According to r²SCAN+rVV10, a short-circuited W(110)/HfO<sub>2</sub>(001)/W(110) capacitor with a polar Pca2_1 film (8 cation planes thick, bcc W strained to fit the film, abrupt single-domain model, polarization counted from cubic fluorite, with 1 O removed for each outermost cation at its top interface, polarized toward the top interface) (remark: the same calculation in HSE06 missed its lab check) has an electron injection barrier at the electrode from which the polarization points away of 1.64 eV, an n-type SBH (polarization into the interface) of 0.69 eV, a p-type SBH (polarization away from the interface) of 3.28 eV and a hole barrier height for polarization directed toward the interface of 4.23 eV. According to PBEsol on rescaled r²SCAN geometries, a free-standing 0.98 nm diameter [001] nanowire of Ta2Si (space group I4/mcm) (24 atoms per repeat, as Ta16Si8, in a competing spin state with moments of up to 0.15 μB that sum to 0.79 μB) (remark: partly reconstructed from the ideal cut; functionals differ widely on its moments) has a relative energy per cell of 24 atoms (reference spin state: largest moment 0.09 μB, sum of moments 0.25 μB) of 0.017 eV. At the r2SCAN meta-GGA level, the 11 O atoms (those within 4 Å of the defect) at interstitial H (charge -1; as H on metal; nearest metals In at 1.8 Å, In at 1.9 Å, Zn at 2.9 Å, Zn at 3.0 Å and Zn at 3.2 Å) in amorphous ternary oxide containing indium and zinc in a mole ratio of 1 to 1 (remark: not checked against measurements; a learned potential made the glass; usually not the lowest form at this charge; without the cell's charged background, about 0.2 eV higher per unit of positive charge) shows a mean O 1s binding energy shift in the initial-state approximation, relative to the same atoms without the defect of -0.19 eV. According to PBEsol ΔSCF on r²SCAN geometries, a Ta atom (bonded to 1 O at 2.08 Å, 5 N at 2.13 to 2.36 Å and 1 F at 2.18 Å; bonded to the added F; in the electrode's outer plane) at interstitial F (2.0 Å into the amorphous Al2O3 from the electrode's outer plane) in a stack of TaN(001)/a-Al<sub>2</sub>O<sub>3</sub>/TaN(001) (+4.8 O/nm²) (remark: atoms' shifts narrowly missed their lab check; one small model of the interface; the stack has a lower, rebuilt form) has a shift in Ta 4f core-electron binding energy (CEBE) on going from TaF<sub>5</sub> gas (vacuum-level zero) to the solid (Fermi-level zero) of -10.80 eV, a Ta 4f core-level shift relative to the mean binding energy inside the defect-free electrode of 0.49 eV, an initial-state part of ΔE<sub>B</sub>(Ta 4f) w.r.t. the mean E<sub>B</sub> of interior electrode sites with the defect absent of 0.53 eV and a ΔE<sub>B</sub>(Ta 4f), final-state component, with zero at the mean line inside the electrode of the defect-free stack of -0.04 eV.